DFT results

1. La₄H₃FCl₈ (space group Imm2): HSE06+D3 energy of mixing from LaHCl2 and LaFCl2 in the P63/mmc structure 2.718 meV/atom